When a neutral P vacancy in RbMnP (space group P4/nmm) (24-atom cell) is calculated with HSEsol (remark: doubtful: the result may owe much to the strain of another method's geometry), the net spin magnetisation per cell is 28.93 μB and the max. atomic spin moment ms is 3.700 μB.
When Hf₄ZrS₅Se₅ (space group Cm) is calculated with MACE-MPA-0+D3(BJ) (machine-learned potential), the lowest ω_opt(Γ) (< 0 if imaginary) is 36.05 cm⁻¹.